Compound & Case & Functional & Remark & Result \\
\hline
a-SiO₂ & reaction Si-O + HF → Si-F + H-O of one molecule with one Si-O bond, at one 1.65 Å bond picked for a low product, with the attacked Si bonded to 4 O, and the leaving O to 2 Si at an angle of 157° to the bond, in the product & r2SCAN+rVV10 & a learned potential made the glass & distance between the attacked Si and the leaving O 3.02 Å; Si–F_mol distance at the attacked Si 1.59 Å; F(molecule)–H(transferred) distance 2.16 Å; separation between the departing oxygen and the hydrogen being transferred 0.97 Å \\
amorphous SiO2 with one OH group to six Si (modelled as Si36O75H6) & reaction Si-OH + H2O → Si-OH + H2O of one molecule with one Si-OH bond, at one 1.61 Å bond picked for a low transition state, with the attacked Si bonded to 4 O, and the leaving O to 1 H and 1 Si at an angle of 120° to the bond, with the molecule beside it, before it reacts & r2SCAN+rVV10 & the glass is a bond-switching model & distance between the attacked Si and the leaving O 1.60 Å; Si–O_mol distance at the attacked Si 3.55 Å; O(molecule)–H(transferred) distance 0.98 Å; separation between the departing oxygen and the hydrogen being transferred 2.97 Å \\
Si₂₇C₁₈O₄₅H₅₄ model of organosilicate glass (SiCOH) with a methyl-to-silicon ratio of 2:3 & reaction Si-O + HF → Si-F + H-O of one molecule with one Si-O bond, at one 1.63 Å bond picked for a low transition state, with the attacked Si bonded to 3 O and 1 C, and the leaving O to 2 Si at an angle of 134° to the bond, in the product & r2SCAN+rVV10 & the glass is a bond-switching model & distance between the attacked Si and the leaving O 3.28 Å; Si–F_mol distance at the attacked Si 1.60 Å; F(molecule)–H(transferred) distance 2.97 Å; separation between the departing oxygen and the hydrogen being transferred 0.97 Å \\
SiCO glass without hydrogen (carbon content 9 at.%, represented by Si₄₂C₁₀O₆₄) & reaction Si-O + NH3 → Si-NH2 + H-O of one molecule with one Si-O bond, at one 1.67 Å bond picked for a low transition state, with the attacked Si bonded to 4 O, and the leaving O to 2 Si at an angle of 158° to the bond, with the molecule beside it, before it reacts & r2SCAN+rVV10 & the glass is a bond-switching model; other bonds change too & distance between the attacked Si and the leaving O 1.67 Å; Si–N_mol distance at the attacked Si 5.33 Å; N(molecule)–H(transferred) distance 1.02 Å; separation between the departing oxygen and the hydrogen being transferred 5.18 Å \\
phosphosilicate glass with one P to eight Si (modelled as Si32P4O74) & reaction Si-O + HCl → Si-Cl + H-O of one molecule with one Si-O bond, at one 1.62 Å bond picked as typical, with the attacked Si bonded to 4 O, and the leaving O to 2 Si at an angle of 141° to the bond, with the molecule beside it, before it reacts & r2SCAN+rVV10 & the glass is a bond-switching model & distance between the attacked Si and the leaving O 1.61 Å; Si–Cl_mol distance at the attacked Si 3.42 Å; Cl(molecule)–H(transferred) distance 1.36 Å; separation between the departing oxygen and the hydrogen being transferred 3.93 Å \\
a-Hf₂Si₂O₅N₂ & reaction Si-O + H2O → Si-OH + H-O of one molecule with one Si-O bond, at one 1.59 Å bond picked as typical, with the attacked Si bonded to 3 O and 1 N, and the leaving O to 2 Si at an angle of 171° to the bond, in the product & r2SCAN+rVV10 & a learned potential made the glass; other bonds change too; the attacked bond doesn't fully break & distance between the attacked Si and the leaving O 1.85 Å; Si–O_mol distance at the attacked Si 1.86 Å; O(molecule)–H(transferred) distance 3.39 Å; separation between the departing oxygen and the hydrogen being transferred 1.01 Å \\